Simulation summary

A Ga atom (neighbours O at 1.81, 1.89 and 1.92 Å; H at 1.54 Å; nearest metal Ga at 2.93 Å; 1.54 Å from the defect) at an O vacancy with two H 3.5 and 4.1 Å away (charge 0; as two H on metals; the missing O was bonded to 1 In and 2 Ga; the metals nearest to the vacant site are Ga at 2.0 Å, In at 2.0 Å, Ga at 2.3 Å, In at 3.0 Å and In at 3.5 Å) in amorphous In-Ga oxide (In:Ga = 1:2) was studied in LAK ΔSCF on r2SCAN geometries (remark: not checked against measurements; a learned potential made the glass), where its ΔEB(Ga 2p) with respect to the pristine-film Ga average equals -0.19 eV.
A Ga atom (with a share of the trapped electrons; neighbours O at 1.91, 1.93 and 1.95 Å; nearest metal Ga at 2.45 Å; 1.14 Å from the defect) at an O vacancy with one H 2.5 Å away (charge -1; as H on metal; the missing O was bonded to 3 Ga; the metals nearest to the vacant site are Ga at 1.1 Å, Ga at 1.6 Å, Ga at 2.5 Å, Ga at 3.1 Å and Ga at 3.4 Å) in amorphous Ga2O3 was studied in HSE06 ΔSCF on r2SCAN geometries (remark: not checked against measurements; a learned potential made the glass; metals trap two of the electrons; without the cell's charged background, about 0.2 eV higher per unit of positive charge), where its ΔEB(Ga 2p) with respect to the pristine-film Ga average equals -0.12 eV.
Within HSE06 ΔSCF on r2SCAN geometries, a Ga atom (with a share of the trapped electrons; neighbours O at 1.88, 1.89, 2.17 and 2.28 Å; nearest metal Zn at 2.30 Å; 2.79 Å from the defect) at an O vacancy holding one H (charge -1; as H on metal; the missing O was bonded to 3 Ga; nearest metals Ga at 1.5 Å, Ga at 2.0 Å, Zn at 2.7 Å, Ga at 2.8 Å and Zn at 3.4 Å) in a-Ga-Zn-O (cation ratio Ga:Zn = 2:1) (remark: not checked against measurements; a learned potential made the glass; metals trap two of the electrons; without the cell's charged background, about 0.2 eV higher per unit of positive charge) is found to have a ΔEB(Ga 2p) with respect to the pristine-film Ga average of -1.08 eV.
A Ga atom (neighbours O at 1.85, 1.89, 1.96 and 2.24 Å; H at 1.60 Å; nearest metal Ga at 2.89 Å; 1.6 Å from the defect) at an O vacancy holding one H (charge +1; as H on metal; the missing O was bonded to 2 Ga and 1 Zn; nearest metals Ga at 1.8 Å, Zn at 2.0 Å, Ga at 3.1 Å, Ga at 3.5 Å and Zn at 3.6 Å) in a-Ga-Zn-O (cation ratio Ga:Zn = 1:1) was studied in LAK ΔSCF on r2SCAN geometries (remark: not checked against measurements; a learned potential made the glass; without the cell's charged background, about 0.2 eV higher per unit of positive charge), where its ΔEB(Ga 2p) with respect to the pristine-film Ga average equals 0.30 eV.
A Ga atom (neighbours O at 1.82, 1.83 and 1.83 Å; H at 1.64 Å; nearest metal Ga at 3.14 Å; 1.64 Å from the defect) at an O vacancy holding two H (charge +2; as one H on metal and a hydroxyl; the missing O was bonded to 1 In and 2 Ga; nearest metals Ga at 1.9 Å, In at 2.1 Å, Ga at 2.5 Å, In at 3.1 Å and Ga at 3.5 Å) in In-Ga-Zn oxide (amorphous, 2:3:1 metal atomic ratio) was studied in r2SCAN ΔSCF (remark: not checked against measurements; a learned potential made the glass; without the cell's charged background, about 0.2 eV higher per unit of positive charge), where its ΔEB(Ga 2p) with respect to the pristine-film Ga average equals 0.05 eV.
Within r2SCAN ΔSCF on HSE06 geometries, a Ga atom (bonded to 1 S at 2.28 Å and 3 As at 2.49 to 2.54 Å; bonded to the added S; 2.5 Å into the In0.5Ga0.5As from the interface) at an As dangling bond (backed by one As, one Ga and one In) with S in place of the As (charge -2; 1.0 Å into the In0.5Ga0.5As from the interface) in a stack of Al2O3/In0.5Ga0.5As(001) stack (As-terminated substrate) (remark: atoms' shifts narrowly missed their lab check; one small model of the interface; the alloy is an ordered stand-in; includes a wider rearrangement of the stack) is found to have a Ga 2p core-level shift relative to the mean binding energy inside defect-free In0.5Ga0.5As of -0.52 eV.
A Ga atom (with a share of the trapped electrons; neighbours O at 1.84, 1.92 and 1.96 Å; nearest metal In at 2.62 Å; 1.5 Å from the defect) at an O vacancy holding one H (charge -1; as H on metal; the missing O was bonded to 2 In and 1 Ga; nearest metals Ga at 1.5 Å, In at 1.8 Å, In at 2.3 Å, Ga at 3.0 Å and Ga at 3.3 Å) in a-In-Ga-O (cation ratio In:Ga = 1:1) was studied in r2SCAN ΔSCF (remark: not checked against measurements; a learned potential made the glass; it may ionize in a larger cell; metals trap two of the electrons, and in HSE06 such forms are almost never as stable as charge +1; without the cell's charged background, about 0.2 eV higher per unit of positive charge), where its ΔEB(Ga 2p) with respect to the pristine-film Ga average equals -0.45 eV.
A Ga atom (neighbours O at 1.80, 1.83, 1.84 and 1.88 Å; nearest metal Ga at 3.05 Å) in a-Ga-Zn-O (cation ratio Ga:Zn = 1:2) (defect-free, quenched sample 3) was studied in r2SCAN ΔSCF (remark: not checked against measurements; a learned potential made the glass), where its ΔEB(Ga 2p) with respect to the pristine-film Ga average equals 0.31 eV.
A Ga atom (bonded to 4 N at 1.94 to 1.97 Å; 3.6 Å from the defect's centre; 4.0 Å into the GaN from the interface at the N face (000-1) of GaN) at interstitial H (charge +1; 5.2 Å into the GaN from the interface at the N face (000-1) of GaN) in a stack of Si3N4/GaN stack with interfaces on the polar GaN faces was studied in PBEsol ΔSCF on HSE06 geometries (remark: atoms' shifts narrowly missed their lab check; one small model of the interface), where its Ga 2p core-level shift relative to the mean binding energy inside defect-free GaN equals 0.47 eV, its Ga 2p ΔBE (initial-state part, ref. mean BE inside GaN without the defect) equals 0.47 eV and its contribution of final-state effects to the gallium 2p XPS peak shift from the mean position inside the GaN without the defect equals 0.00 eV.
A Ga atom (neighbours O at 1.85, 1.87, 1.90, 2.00 and 2.03 Å; nearest metal Ga at 2.92 Å; 2.24 Å from the defect) at an O vacancy (charge +2; the missing O was bonded to 3 In and 1 Ga; nearest metals In at 2.2 Å, Ga at 2.2 Å, In at 2.3 Å, In at 2.5 Å and In at 3.3 Å) in a-In-Ga-O (cation ratio In:Ga = 3:1) was studied in HSE06 ΔSCF on r2SCAN geometries (remark: not checked against measurements; a learned potential made the glass; the structure isn't a minimum in HSE06; without the cell's charged background, about 0.2 eV higher per unit of positive charge), where its ΔEB(Ga 2p) with respect to the pristine-film Ga average equals 0.12 eV.
A Ga atom (bonded to 4 O at 1.82 to 1.90 Å; 3.8 Å from the defect's centre; 2.8 Å into the amorphous InGaZnO4 from the interface) at interstitial O (charge 0; 6.2 Å into the amorphous InGaZnO4 from the interface) in a stack of all-amorphous SiO2-on-InGaZnO4 stack was studied in r2SCAN ΔSCF on HSE06 geometries (remark: atoms' shifts narrowly missed their lab check; one small model of the interface; includes a wider rearrangement of the stack; atoms move off their sites), where its ΔBE(Ga 2p) vs. the interior mean of defect-free amorphous InGaZnO4 equals -0.05 eV.
Within HSE06 ΔSCF on r2SCAN geometries, a Ga atom (neighbours O at 1.87, 1.91, 1.93, 1.97 and 1.98 Å; nearest metal Ga at 2.82 Å) in a-Ga-Zn-O (cation ratio Ga:Zn = 5:1) (defect-free, quenched sample 7) (remark: not checked against measurements; a learned potential made the glass) is found to have a ΔEB(Ga 2p) with respect to the pristine-film Ga average of 0.09 eV.
Within PBEsol ΔSCF on HSE06 geometries, a Ga atom (bonded to 3 O at 2.00 to 2.21 Å; 1.8 Å from the defect's centre; 0.9 Å into the amorphous Al2O3 from the interface) at an O vacancy (charge 0; 1.9 Å into the amorphous Al2O3 from the interface) in a stack of all-amorphous Al2O3-on-InGa3Zn2O8 stack (remark: atoms' shifts narrowly missed their lab check; one small model of the interface; includes this model's interface dipole) is found to have a ΔBE(Ga 2p) vs. the interior mean of defect-free amorphous InGa3Zn2O8 of -0.38 eV, a Ga 2p initial-state shift with respect to the average binding energy in the interior of the amorphous InGa3Zn2O8 without the defect of 0.05 eV and a screening contribution to the Ga 2p binding-energy shift with respect to the average inside the a-InGa3Zn2O8 without the defect of -0.43 eV.
Within r2SCAN ΔSCF, a Ga atom (neighbours O at 1.87, 1.88, 1.89 and 1.89 Å; nearest metal In at 2.90 Å; 2.15 Å from the defect) at an O vacancy (charge +2; the missing O was bonded to 1 In and 2 Ga; nearest metals Ga at 2.1 Å, Ga at 2.2 Å, In at 2.3 Å, Ga at 3.2 Å and In at 3.5 Å) in amorphous In-Ga oxide (In:Ga = 2:1) (remark: not checked against measurements; a learned potential made the glass; without the cell's charged background, about 0.2 eV higher per unit of positive charge) is found to have a ΔEB(Ga 2p) with respect to the pristine-film Ga average of 0.21 eV.
A Ga atom (neighbours O at 1.88, 1.89, 2.02 and 2.06 Å; H at 1.66 Å; nearest metal Zn at 3.04 Å; 1.66 Å from the defect) at interstitial H (charge -1; as H on metal; nearest metals Ga at 1.7 Å, Ga at 1.8 Å, Ga at 2.6 Å, Zn at 2.7 Å and In at 3.1 Å) in In-Ga-Zn oxide (amorphous, 1:4:1 metal atomic ratio) was studied in LAK ΔSCF on r2SCAN geometries (remark: not checked against measurements; a learned potential made the glass; usually not the lowest form at this charge; without the cell's charged background, about 0.2 eV higher per unit of positive charge), where its ΔEB(Ga 2p) with respect to the pristine-film Ga average equals -0.01 eV.
Within PBEsol ΔSCF on HSE06 geometries, a Ga atom (bonded to 3 N at 1.96 to 2.06 Å and 1 Ga at 2.76 Å; 2.3 Å from the defect's centre; 0.9 Å into the GaN from the interface at the Ga face (0001) of GaN) at an N vacancy with added F (charge 0; 2.2 Å into the GaN from the interface at the Ga face (0001) of GaN) in a stack of epitaxial Al0.25Ga0.75N on GaN(0001) with no misfit strain relaxation (remark: atoms' shifts narrowly missed their lab check; one small model of the interface; the alloy is an ordered stand-in) is found to have a Ga 2p core-level shift relative to the mean binding energy inside defect-free GaN of -0.25 eV, a Ga 2p ΔBE (initial-state part, ref. mean BE inside GaN without the defect) of 0.12 eV and a contribution of final-state effects to the gallium 2p XPS peak shift from the mean position inside the GaN without the defect of -0.37 eV.